{"compound": "PtPd3Ti4", "space_group": "Fmm2", "method": "TPSS", "DOS near E_F (about ±0.2 eV) [states/eV per atom]": 1.158}